1. tetragonal barium molybdate, point defect In_{Mo}, 1 of 4 replaced: hybrid DFT (HSE06) (remark: doubtful: the cell's symmetry or starting geometry may have kept it from a lower structure) calculated HOMO-LUMO gap 0.231 eV
2. PtAgBi₂ in P-3m1: DFT (PBEsol) cell volume per atom 23.8 Å3/atom
3. Ge3SiC in Cm: DFT (r2SCAN) density of states within about 0.2 eV of the Fermi energy 0.028 states/eV per atom
4. Sc3Ru2Pt, (101) film, about 12 Å thick ({310} on the underlying cubic axes), with Co for the outermost Ru: DFT (r2SCAN) (remark: doubtful) WF 3.24 eV
5. Ce₂N₂Se(11-20) surface in P-3m1, 7.8 Å thick film: hybrid DFT (HSE06) E_vac − E_CBM 2.62 eV
6. HfV8Mo3 in P3m1: HISS density of states within about 0.4 eV of the Fermi energy 0.404 states/eV per atom
7. MnAuAg(110) surface in I4mm, 11.8 Å thick film: r²SCAN+rVV10 (remark: doubtful) density of states within about 0.2 eV of the Fermi energy 0.384 states/eV per atom
8. HfZrRuRh(110) surface in F-43m, 6.9 Å thick film: DFT (r2SCAN) mean nearest-neighbor separation 2.743 angstrom, slab thickness d between the centres of the outermost atoms 4.741 angstrom, shortest interatomic distance 2.653 angstrom
9. La₈SiSb₅ in I-4, point defect V_{La}⁰ (9-fold site), supercell size: 28 atoms: DFT (r2SCAN) avg. 1NN radial relaxation around the defect (+ outward, − inward) -0.015 angstrom, displacement d_max of the most displaced host atom 0.378 angstrom
10. ScIrCoGa in F-43m, La substituting for Sc, 1 in 8: DFT (r2SCAN) (remark: doubtful) ΔE_sub 2.92 eV
11. FePt₄Pd, (101) film, ~11 Å thick, outermost Pt replaced by Au: DFT (PBEsol) net magnetization 0.60 μB per atom
12. RhCu₂Zn₅ in C2/m, point defect V_{Zn}⁰ (next to 4 Cu, 2 Rh and 6 Zn), 32-atom cell, chemical potentials of the pure elements: DFT (PBEsol) E_f 1.19 eV
13. In2TeS in R3m, sheet, 1 layer: DFT (LDA) (remark: doubtful: it includes the strain energy of another functional's geometry) enthalpy of formation -0.34 eV per atom
14. In₂Ga₂PAs₃ in Pm, point defect P_{In}⁰ (site 2 of 4), 32-atom cell, chemical potentials of the pure elements: hybrid DFT (HSE06) (remark: doubtful: it includes the strain energy of another functional's geometry) E_f 2.66 eV
15. Mg₂Zr₂Ti in I4/mmm, point defect V_{Mg}⁰, supercell size: 65 atoms: DFT (PBEsol) density of states within about 0.4 eV of the Fermi energy 0.779 states/eV per atom
16. KCaBr₃ (potassium calcium bromide) in R-3, (0001) surface, 14.3 Å thick film: DFT (PBEsol) E_vac − E_CBM 3.08 eV